Computed values

Formula & Space group & Case & Functional & Remark & Cell volume per atom [Å^3/atom] \\
\hline
orthorhombic barium hexafluorotitanate & Cmme & - & r²SCAN & - & 13.8 \\
trigonal Y$_2$Tl$_2$SSe$_3$ & P3m1 & - & PBEsol & - & 27.1 \\
LaCo2B2 & I4/mmm & -2% biaxial strain in the (001) plane & LDA & - & 12.3 \\
hexagonal NaGeSb & P6$_3$mc & - & r²SCAN & - & 27.9 \\
trigonal Ga$_3$Al$_5$N$_8$ & P3m1 & - & r²SCAN & - & 10.8 \\
trigonal GeZr$_4$S$_3$Se$_7$ & P3m1 & - & SevenNet-l3i5+D3(BJ) (machine-learned potential) & - & 23.5 \\
tetragonal Y$_2$PdAg & P4/mmm & - & rev-vdW-DF2 & - & 22.5 \\
trigonal MgCd$_3$Hg$_2$Te$_6$ & P3m1 & +2.4% uniaxial strain along [1-100] & r²SCAN & - & 35.4 \\
orthorhombic ScHf$_3$Ti$_2$ & Amm2 & - & r2SCAN+SOC & - & 20.8 \\
tetragonal FePd$_2$Cu & P4/mmm & -1.5% uniaxial strain along [001] & HISS & doubtful: it relaxed to a cell whose proportions differ from the given one's by over 8% & 14.3 \\
rhombohedral NaSr$_2$O$_6$I & R-3 & - & PBEsol & - & 13.5 \\
tetragonal In$_5$GaS$_8$ & I-4 & at 2 GPa & PET-OMAD-S (machine-learned potential) & - & 22.2 \\